tetragonal calcium chloride, Y-on-Ca substitution (Y_Ca), 1-in-8 replacement by r²SCAN → substitution energy E_sub 2.0 eV
CsRb3Zn2Sn2 [Pm], Li-on-Zn substitution (Li_Zn), 1-in-8 replacement by PBEsol → substitution energy E_sub 0.2 eV
MgCd2Zn3O6 [Pm], In-on-Cd substitution (In_Cd) (site 1 of 2), 1-in-4 replacement by r²SCAN → substitution energy E_sub -0.7 eV
SnGeSi4 [I-4m2], Bi-on-Sn substitution (Bi_Sn), 1-in-5 replacement by PBEsol (remark: doubtful) → substitution energy E_sub 1.0 eV